Computed values

stibnite antimony trisulfide, Pd substituting for Sb, Wyckoff position 4c, coordinated by 5 S at an average distance of 2.70 Å | DD-RSH-CAM (remark: less sure for a partly filled d or f shell) | transition level above valence band (+1/0) 0.15 eV | transition level below conduction band (+1/0) 1.66 eV | transition level above valence band (0/-1) 0.56 eV | transition level below conduction band (0/-1) 1.26 eV | transition level above valence band (-1/-3) 1.35 eV | transition level below conduction band (-1/-3) 0.46 eV
(2×2)-O/Ru(0001), 0.25 ML in hcp hollow sites, band of the umbrella of CH3 bonded to Pt (the lower in wavenumber of 2 such; 2 modes per cell) at the reacting site after the step Pt(MeCp)Me3 → C9H15Pt* + H* (Pt(MeCp)Me3 dissociates at a C-H bond of the ring's methyl), 1.0 nm² supercell | r2SCAN+rVV10 (remark: such values missed their lab check in r2SCAN+rVV10; the product may have lower forms) | harmonic wavenumber (intensity-weighted mean) 1234 cm-1 | harmonic wavenumber with D in place of H 945 cm-1
bare (111)-oriented copper surface, N atom (bonded to 2 C and Si, and to Cu of the surface; one of 2 alike) of intact adsorbed SiMe(NMe2)3, adsorbate coverage of 1.14 per nm² | r2SCAN on r2SCAN+rVV10 geometries (remark: the hole is probably overscreened in this small cell) | Bader charge of N (with the core hole, counting its charge) -1.31 e | adsorbate's gain of Bader electrons with the core hole (which overstates the charge transfer) 0.40
the reaction HF* → F* + H* on Al-terminated RuAl(100) precovered with 14.9 F per nm², 1.07 nm² cell | rev-vdW-DF2 (remark: the surface itself rearranges; the layer rearranges into a higher form than its reference, and a lower one may exist) | F-H distance in the transition state (breaking bond) 1.05 Å | magnitude of the transition state's imaginary frequency (rigid slab) 286 cm-1 | net Bader charge on the adsorbate in the transition state -0.28 e | zero-point correction to the forward barrier -0.08 eV
a-In-Ga-O (cation ratio In:Ga = 3:1), O atom (bonded to 1 In and 2 Ga; 2.88 Å from the defect) at an O vacancy holding two H (charge 0; as two H on metals; the missing O was bonded to 2 In and 2 Ga; nearest metals Ga at 1.8 Å, In at 2.3 Å, Ga at 2.5 Å, In at 2.6 Å and Ga at 3.5 Å) | r2SCAN meta-GGA (remark: such values missed their lab check; a learned potential made the glass) | quadrupole coupling C_Q of ¹⁷O 3.67 MHz | field-gradient asymmetry η 0.32
a free-standing (-111) film of 6 cation layers cut from monoclinic (P21/c) HfO2, with 2 H2O taken up on each face per 44 Å² cell | one-shot HSE06 on r2SCAN+rVV10 orbitals and geometries (remark: the same calculation in r2SCAN+rVV10 missed its lab check) | surface energy (mean of both faces, relative to the crystal and free H2O at 0 K) 0.2 J/m² | energy change from the bare film (per H2O taken up, negative if favorable) -1.228 eV
clean hexagonal La2O3(0001) surface, reaction LaCl3* + NH3(g) → LaCl3(NH3)* at a top La atom (originally bonded to 6 O), surface unit cell of 1.20 nm² | rev-vdW-DF2//r2SCAN+rVV10 (remark: not checked against measurements; a state may be metastable; the last uptake includes an O atom's return to its site) | reaction energy of the ligand's uptake -0.51 eV
bare (111)-oriented platinum surface, ordered monolayer of the thiol C7H8S (R-SH → RS* + ½ H2, R = benzyl), molecular coverage 3.75 nm⁻², 1 per periodic cell | rev-vdW-DF2 (remark: this kind of calculation missed its lab check; such tilts were far too large) | tilt of the tails from the surface normal 45 degrees
HfC (Fm-3m), Os migration by the vacancy mechanism, on Hf's site, paired with a vacancy of Hf | RPBE on r2SCAN geometries (remark: the same calculation in r2SCAN missed its lab check; a lower path may be missing) | activation energy of diffusion at a fixed vacancy concentration 3.75 eV
the gas-phase reaction AlH2(Me-amd) → AlH2(CH3NC(CH3)NCH2) + H, Me-amd: N,N'-dimethylacetamidinate | a collision-limit estimate on ωB97M-V//PBE0-D3(BJ) with Lindemann falloff (remark: not checked against measurements) | log10 of an upper bound on the rate constant in s⁻¹ (300 °C, in 100 Pa of N2) -16.6
F at the Σ9 (114)[1-10] symmetric tilt grain boundary in bcc W, interstitial, 1.17 solute atoms per nm² | PBEsol + SOC + Landauer transport (remark: the same calculation in r2SCAN missed its lab check on pure metals' clean boundaries; may not be converged) | specific resistance added to the clean boundary's 0.080 fΩ m² | specific resistance 1.68 fΩ m² | mean electron reflection probability 57.5 % | Landauer conductance per area 0.3426 ×10¹⁵ S/m²
gaseous [ZnBr2]2, name: zinc dibromide dimer | G0W0@ωB97X-D3(BJ)//ωB97X-D3(BJ) | binding energy of occupied level 1 (counted from the highest, with levels of like energy grouped) 10.6 eV
bare Si0.5Ge0.5(100) slab with surface dimers buckled in a p(2 × 2) pattern, Pt atom (in C8H13Pt; bonded to 3 C, and to Ge of the surface) of reacted Pt(MeCp)Me3 (split into C8H13Pt (on Ge and Si) and CH3 (on Si)), adsorbate coverage of 0.82 per nm² | r2SCAN ΔSCF on r2SCAN+rVV10 geometries (remark: not checked against measurements; one random arrangement of the alloy; other products may be lower; less sure, as electrons probably drifted into a level that the hole pulls down; less sure for a transition metal in a compound) | core-level Pt 4f7/2 binding-energy shift (relative to Pt bonded to 8 C in gaseous Pt(MeCp)Me3) -1.10 eV | final-state (screening) part of the Pt 4f7/2 shift (relative to Pt bonded to 8 C in gaseous Pt(MeCp)Me3) -2.07 eV
silicon (Si), complex formed by the vanadium interstitial and Au on a lattice site, charge 0, spin 1, about C3v symmetry, nucleus: Si with 3 Si at 2.32 to 2.33 Å and 1 Au at 2.34 Å, 4.92 Å from the atom with the most spin | HSE06 hybrid DFT (remark: the isotropic part lacks core polarization) | principal ²⁹Si hyperfine value (smallest in size) 10.6 MHz | principal ²⁹Si hyperfine value (middle in size) 10.6 MHz | principal ²⁹Si hyperfine value (largest in size) 34.5 MHz
amorphous InGaZnO_x (In/Ga/Zn molar ratio 1/1/4), O atom (neighbours Zn at 1.97 Å (which has 4 O), Zn at 1.98 Å (5 O), In at 2.10 Å (6 O), In at 2.27 Å (5 O)), pristine, quenched model 6, 1 eV broadening, energies calibrated against the measured ZnO peak | LAK with a full core hole on r2SCAN geometries (remark: not checked against measurements; a learned potential made the glass) | peak cross-section of the O K-edge absorption (1st of 2 peaks) 0.66 Mb | peak cross-section of the O K-edge absorption (2nd of 2 peaks) 1.08 Mb
single Cu adatom at a type-A step edge (square microfacet) of Hf(0001) | transition-state theory on r2SCAN+rVV10 with PBEsol's prefactor (remark: this method missed its lab check on barriers; the slab's magnetism may be an artefact) | rate per path of hopping on the terrace (25 °C) 1e+10 s⁻¹ | rate per path of hopping on the terrace (100 °C) 3e+10 s⁻¹